1. quartz (SiO2) (space group #154), S–Zr complex (S_{O}–Zr_{Si}), spin state with total moment 1 μB for defect charge +3 and 0 μB for defect charge +2, metastable form of the defect at charge +2: r²SCAN (remark: it has rearranged away from the named sites; an unsure charge correction; one vibration describes it poorly; from an extrapolated curve; such values missed their lab check) Huang Rhys factor (charge +3, from the geometry of charge +2) 63